| Crystal | Space group | System | Method | Remark | Result |
|---|---|---|---|---|---|
| glassy In2O3 | - | O atom (bonded to 3 In; 3.48 Å from the defect) at an O vacancy holding two H (charge 0; as two H on metals; the missing O was bonded to 3 In; nearest metals In at 2.2 Å, In at 2.3 Å, In at 2.4 Å, In at 3.2 Å and In at 3.2 Å) | HSE06 on r2SCAN geometries | such values missed their lab check; a learned potential made the glass; the sign means little, as η is near 1 | ¹⁷O quadrupolar coupling constant C_Q 3.40 MHz |
| 4H-SiC | P63mc, hexagonal | interstitial Ta atom, 4H polytype, +3 charge state, defect concentration 1×10²⁰ cm⁻³, free-carrier scattering neglected, directionally averaged | r2SCAN + T-matrix and Boltzmann transport | this method missed its lab check on dopants that give free carriers; the defect's scattering is probably a little low | κL (300 K, boundary MFP 20 nm) 19.9 W m⁻¹ K⁻¹; κL (300 K, boundary MFP 100 nm) 34.5 W m⁻¹ K⁻¹; κL (300 K, boundary MFP 1000 nm) 49.1 W m⁻¹ K⁻¹ |
| P42/nmc-phase ZrO2 whose cation sites are 3.12% Al and whose anion sites are 1.56% Cl | - | zero stress, one Zr31AlO63Cl special quasirandom structure (SQS) | r2SCAN+rVV10 | this method missed its lab check | mean static k value at fixed strain 47.9; smallest eigenvalue of the static εr tensor at zero strain change 18.3; intermediate principal low-frequency dielectric constant at constant strain, ionic plus electronic 62.5; largest principal static dielectric constant at fixed strain 62.9 |
| regular Si atom (as a self-trapping site) near the interface of HfO2/SiO2 on Si(001) | - | 2.5 Å into the amorphous SiO2 from interface 4, the lower (001) face of Si against SiO2, at a site bonded to 4 O, Fermi level at the VBM of Si | DFT-HSE06 | one site in one model; not checked against measurements | charge-state 0 formation energy measured from the as-built neutral site 0.00 eV |